ordered CdSe0.5Te0.5 in No. 156, -1.5% biaxial strain in the (11-20) plane by GGA-PBE => computed smallest direct gap 0.329 eV
ordered Ge0.25Sn0.75O2 in No. 71 by HSE => computed smallest direct gap 2.821 eV
LiTl2Bi3Se6 in C2/m, +1.5% biaxial strain in the (010) plane, other dimensions held by HSE06@PBE => computed smallest direct gap 1.138 eV
ordered ZnS0.8Se0.2 in No. 160, -2% uniaxial strain along [0001] by GGA-PBEsol => computed smallest direct gap 1.671 eV